At the DFT (PBE) level, ordered In0.2Al0.8P0.6As0.4 (R3m) shows a transverse wave speed c_T in a polycrystalline solid of 3.455 km/s and a Θ_D (elastic) of 402.3 K.
At the PBE+D3(BJ) level, a sheet of VAsO5 (P-1) (1 layer) shows an E_f of -1.54 eV atom⁻¹.
According to DFT (r2SCAN), TiGeO4(001) (P-421m) (11.8 Å film) has a CBM depth below vacuum of 4.11 eV.
At the DFT (PBE) level, ordered Ta0.5Nb0.5W6 (Cmmm) shows a V/N of 16.4 Å³/atom.
According to DFT (PBEsol), a neutral Co vacancy defect (Va_{Co}) in VCoSi (I-4m2) (under -1% of biaxial strain in the (001) plane (on the ordered crystal's own axes), 24-atom cell) (remark: doubtful: the moment doesn't fit the electron count, so bands are partly filled on this k-mesh) has a total magnetic moment per cell of 0.734 μB and a largest local spin magnetic moment μ_spin of 0.155 μB.
At the PBE+D3 level, tetragonal rutile tin dioxide(001) (9.6 Å film) shows a specific surface energy of 1.96 J/m^2.
At the DFT (PBEsol) level, Li replacing Zn (Li_{Zn}) in Mg4CdZnO6 (P-3m1) (1 in 4) shows a calculated largest E_g near the Fermi energy of 2.209 eV and a calculated energy gap between occupied and unoccupied states of 0.000 eV.
According to DFT (PBEsol), ordered Ta0.6Nb0.4C (C2/m) has a lattice parameter a of 10.43 Å, a b-axis length of 3.143 Å and a c-axis length of 7.700 Å.
According to DFT (LDA), the (11-20) surface of SiGe (R-3m) (7.9 Å film, hydrogen-capped) (remark: doubtful: it includes the strain energy of another functional's geometry) has an E_surf with the bulk solid and H2 molecules as reference states of 0.111 J/m^2.
At the DFT (PBE) level, TaTiV2Si8 (C222) shows a volumetric mass density of 5.634 g/cc, a mean nearest-neighbor separation of 2.506 Å, a lattice parameter a of 8.196 Å, a b-axis length of 8.522 Å, a c-axis length of 4.687 Å and a mean bond length at the Ti site for 10-fold coordination of 2.630 Å.
According to DFT (r2SCAN), ordered In0.5Al0.5P0.5Sb0.5 (P3m1) has a calculated VBM–CBM gap of 0.32 eV.
According to DFT (LDA), ordered Mg0.5Zn0.5S0.5Se0.5 (P3m1) has a V/N of 22.2 Å³/atom.